Simulation summary

According to r²SCAN+rVV10, K2HgSnTe4 (I-42m) has a r2SCAN-BTE κl ∥ a at 300 K of 0.55 W m-1 K-1, a lattice thermal cond. κ_latt ∥ b (T = 300 K, r2SCAN, Boltzmann eq.) of 0.55 W m-1 K-1, a lattice thermal conductivity along [001] at 300 K obtained by solving the BTE with r2SCAN force constants of 1.11 W m-1 K-1, a κ-weighted median phonon MFP (r2SCAN, BTE, 300 K) of 13.8 nm, a direction-averaged phonon thermal conductivity of the isotopically pure crystal at 300 K from the Boltzmann transport equation with r2SCAN of 0.74 W m-1 K-1 and a fractional four-phonon contribution to the inverse lifetime of heat-carrying phonons at 300 K from Boltzmann transport theory at the r2SCAN level of 12.6 %.
At the r²SCAN+rVV10 level, AgCuHgSiS4 (I-4) shows a r2SCAN-BTE κl ∥ a at 300 K of 0.83 W m-1 K-1, a lattice thermal cond. κ_latt ∥ b (T = 300 K, r2SCAN, Boltzmann eq.) of 0.83 W m-1 K-1, a lattice thermal conductivity along [001] at 300 K obtained by solving the BTE with r2SCAN force constants of 0.47 W m-1 K-1, a κ-weighted median phonon MFP (r2SCAN, BTE, 300 K) of 10.0 nm, a direction-averaged phonon thermal conductivity of the isotopically pure crystal at 300 K from the Boltzmann transport equation with r2SCAN of 0.71 W m-1 K-1 and a fractional four-phonon contribution to the inverse lifetime of heat-carrying phonons at 300 K from Boltzmann transport theory at the r2SCAN level of 30.7 %.
At the r²SCAN+rVV10 level, MgHg2Cd2Te5 (I-4m2) shows a r2SCAN-BTE κl ∥ a at 300 K of 0.75 W m-1 K-1, a lattice thermal cond. κ_latt ∥ b (T = 300 K, r2SCAN, Boltzmann eq.) of 0.75 W m-1 K-1, a lattice thermal conductivity along [001] at 300 K obtained by solving the BTE with r2SCAN force constants of 0.50 W m-1 K-1, a κ-weighted median phonon MFP (r2SCAN, BTE, 300 K) of 7.4 nm, a direction-averaged phonon thermal conductivity of the isotopically pure crystal at 300 K from the Boltzmann transport equation with r2SCAN of 0.67 W m-1 K-1 and a fractional four-phonon contribution to the inverse lifetime of heat-carrying phonons at 300 K from Boltzmann transport theory at the r2SCAN level of 38.8 %.
At the r2SCAN level, LiNbO3-type ZnSnO3 (R3c) shows a r2SCAN-BTE κl ∥ a at 300 K of 7.70 W m-1 K-1, a lattice thermal cond. κ_latt ∥ b (T = 300 K, r2SCAN, Boltzmann eq.) of 7.70 W m-1 K-1, a lattice thermal conductivity along [001] at 300 K obtained by solving the BTE with r2SCAN force constants of 8.80 W m-1 K-1, a κ-weighted median phonon MFP (r2SCAN, BTE, 300 K) of 63.0 nm, a direction-averaged phonon thermal conductivity of the isotopically pure crystal at 300 K from the Boltzmann transport equation with r2SCAN of 8.16 W m-1 K-1 and a fractional four-phonon contribution to the inverse lifetime of heat-carrying phonons at 300 K from Boltzmann transport theory at the r2SCAN level of 12.0 %.